Computed values

amorphous Si29Al11.3O29.3N30.5 by r2SCAN+rVV10 (remark: a learned potential made the glass; this method failed its lab check; its conductivities tend to be low) -> AF thermal conductivity at 100 K 0.488 W m⁻¹ K⁻¹, AF thermal conductivity at 150 K 0.771 W m⁻¹ K⁻¹, AF thermal conductivity at 200 K 0.985 W m⁻¹ K⁻¹, AF thermal conductivity at 250 K 1.14 W m⁻¹ K⁻¹, AF thermal conductivity at 400 K 1.43 W m⁻¹ K⁻¹, AF thermal conductivity at 500 K 1.52 W m⁻¹ K⁻¹
amorphous Zn75Si17Sn8 oxide by r2SCAN+rVV10 (remark: a learned potential made the glass; this method failed its lab check; its conductivities tend to be low) -> AF thermal conductivity at 600 K 0.787 W m⁻¹ K⁻¹
amorphous Ta-Al-O (cation ratio Ta:Al = 65:35) by r2SCAN+rVV10 (remark: a learned potential made the glass; this method failed its lab check; its conductivities tend to be low) -> AF thermal conductivity at 100 K 0.367 W m⁻¹ K⁻¹, AF thermal conductivity at 150 K 0.503 W m⁻¹ K⁻¹, AF thermal conductivity at 200 K 0.602 W m⁻¹ K⁻¹, AF thermal conductivity at 250 K 0.675 W m⁻¹ K⁻¹, AF thermal conductivity at 400 K 0.803 W m⁻¹ K⁻¹, AF thermal conductivity at 500 K 0.846 W m⁻¹ K⁻¹
amorphous Si71Ca29 oxynitride with 66% N by r2SCAN+rVV10 (remark: a learned potential made the glass; this method failed its lab check; its conductivities tend to be low) -> AF thermal conductivity at 600 K 1.21 W m⁻¹ K⁻¹
amorphous N50Si50 at 3.029 g/cm³ by r2SCAN+rVV10 (remark: a learned potential made the glass; this method failed its lab check; its conductivities tend to be low) -> AF thermal conductivity at 100 K 0.517 W m⁻¹ K⁻¹, AF thermal conductivity at 150 K 0.829 W m⁻¹ K⁻¹, AF thermal conductivity at 200 K 1.06 W m⁻¹ K⁻¹, AF thermal conductivity at 250 K 1.23 W m⁻¹ K⁻¹, AF thermal conductivity at 400 K 1.51 W m⁻¹ K⁻¹, AF thermal conductivity at 500 K 1.61 W m⁻¹ K⁻¹
amorphous ITO (In:Sn = 80:20) by r2SCAN+rVV10 (remark: a learned potential made the glass; this method failed its lab check; its conductivities tend to be low) -> AF thermal conductivity at 100 K 0.445 W m⁻¹ K⁻¹, AF thermal conductivity at 150 K 0.580 W m⁻¹ K⁻¹, AF thermal conductivity at 200 K 0.674 W m⁻¹ K⁻¹, AF thermal conductivity at 250 K 0.738 W m⁻¹ K⁻¹, AF thermal conductivity at 400 K 0.835 W m⁻¹ K⁻¹, AF thermal conductivity at 500 K 0.864 W m⁻¹ K⁻¹
amorphous Zn-Ge-Te-O (cation ratio Zn:Ge:Te = 18:5:77) by r2SCAN+rVV10 (remark: a learned potential made the glass; this method failed its lab check; its conductivities tend to be low) -> AF thermal conductivity at 100 K 0.298 W m⁻¹ K⁻¹, AF thermal conductivity at 150 K 0.377 W m⁻¹ K⁻¹, AF thermal conductivity at 200 K 0.432 W m⁻¹ K⁻¹, AF thermal conductivity at 250 K 0.470 W m⁻¹ K⁻¹, AF thermal conductivity at 400 K 0.534 W m⁻¹ K⁻¹, AF thermal conductivity at 500 K 0.554 W m⁻¹ K⁻¹
amorphous IWO (In:W = 92:8) by r2SCAN+rVV10 (remark: a learned potential made the glass; this method failed its lab check; its conductivities tend to be low) -> AF thermal conductivity at 100 K 0.441 W m⁻¹ K⁻¹, AF thermal conductivity at 150 K 0.579 W m⁻¹ K⁻¹, AF thermal conductivity at 200 K 0.673 W m⁻¹ K⁻¹, AF thermal conductivity at 250 K 0.737 W m⁻¹ K⁻¹, AF thermal conductivity at 400 K 0.835 W m⁻¹ K⁻¹, AF thermal conductivity at 500 K 0.863 W m⁻¹ K⁻¹
amorphous Hf67Y33 oxynitride with 28% N by r2SCAN+rVV10 (remark: a learned potential made the glass; this method failed its lab check; its conductivities tend to be low) -> AF thermal conductivity at 100 K 0.417 W m⁻¹ K⁻¹, AF thermal conductivity at 150 K 0.562 W m⁻¹ K⁻¹, AF thermal conductivity at 200 K 0.669 W m⁻¹ K⁻¹, AF thermal conductivity at 250 K 0.745 W m⁻¹ K⁻¹, AF thermal conductivity at 400 K 0.865 W m⁻¹ K⁻¹, AF thermal conductivity at 500 K 0.902 W m⁻¹ K⁻¹
amorphous As29Ga18S53 by r2SCAN+rVV10 (remark: a learned potential made the glass; this method failed its lab check; its conductivities tend to be low) -> AF thermal conductivity at 600 K 0.232 W m⁻¹ K⁻¹
amorphous As-S-Ga (36 at.% S and 28 at.% Ga, balance As) by r2SCAN+rVV10 (remark: a learned potential made the glass; this method failed its lab check; its conductivities tend to be low) -> AF thermal conductivity at 100 K 0.194 W m⁻¹ K⁻¹, AF thermal conductivity at 150 K 0.216 W m⁻¹ K⁻¹, AF thermal conductivity at 200 K 0.226 W m⁻¹ K⁻¹, AF thermal conductivity at 250 K 0.232 W m⁻¹ K⁻¹, AF thermal conductivity at 400 K 0.239 W m⁻¹ K⁻¹, AF thermal conductivity at 500 K 0.241 W m⁻¹ K⁻¹
amorphous In-Zn-Al-O (cation ratio In:Zn:Al = 55:35:10) by r2SCAN+rVV10 (remark: a learned potential made the glass; this method failed its lab check; its conductivities tend to be low) -> AF thermal conductivity at 100 K 0.439 W m⁻¹ K⁻¹, AF thermal conductivity at 150 K 0.568 W m⁻¹ K⁻¹, AF thermal conductivity at 200 K 0.656 W m⁻¹ K⁻¹, AF thermal conductivity at 250 K 0.716 W m⁻¹ K⁻¹, AF thermal conductivity at 400 K 0.806 W m⁻¹ K⁻¹, AF thermal conductivity at 500 K 0.832 W m⁻¹ K⁻¹
amorphous AsSe4 by r2SCAN+rVV10 (remark: a learned potential made the glass; this method failed its lab check; its conductivities tend to be low) -> AF thermal conductivity at 100 K 0.126 W m⁻¹ K⁻¹, AF thermal conductivity at 150 K 0.133 W m⁻¹ K⁻¹, AF thermal conductivity at 200 K 0.136 W m⁻¹ K⁻¹, AF thermal conductivity at 250 K 0.137 W m⁻¹ K⁻¹, AF thermal conductivity at 400 K 0.139 W m⁻¹ K⁻¹, AF thermal conductivity at 500 K 0.140 W m⁻¹ K⁻¹
amorphous Ta-La-O (cation ratio Ta:La = 77:23) by r2SCAN+rVV10 (remark: a learned potential made the glass; this method failed its lab check; its conductivities tend to be low) -> AF thermal conductivity at 600 K 0.769 W m⁻¹ K⁻¹
amorphous B0.6N0.4:H (35 at.% H, density 2.630 g/cm³) by r2SCAN+rVV10 (remark: a learned potential made the glass; the glass is under strong stress; this method failed its lab check; its conductivities tend to be low) -> AF thermal conductivity at 100 K 0.485 W m⁻¹ K⁻¹, AF thermal conductivity at 150 K 0.879 W m⁻¹ K⁻¹, AF thermal conductivity at 200 K 1.24 W m⁻¹ K⁻¹, AF thermal conductivity at 250 K 1.55 W m⁻¹ K⁻¹, AF thermal conductivity at 400 K 2.19 W m⁻¹ K⁻¹, AF thermal conductivity at 500 K 2.45 W m⁻¹ K⁻¹
amorphous Ta40Zr40Ge20 oxide by r2SCAN+rVV10 (remark: a learned potential made the glass; this method failed its lab check; its conductivities tend to be low) -> AF thermal conductivity at 100 K 0.397 W m⁻¹ K⁻¹, AF thermal conductivity at 150 K 0.545 W m⁻¹ K⁻¹, AF thermal conductivity at 200 K 0.651 W m⁻¹ K⁻¹, AF thermal conductivity at 250 K 0.729 W m⁻¹ K⁻¹, AF thermal conductivity at 400 K 0.860 W m⁻¹ K⁻¹, AF thermal conductivity at 500 K 0.902 W m⁻¹ K⁻¹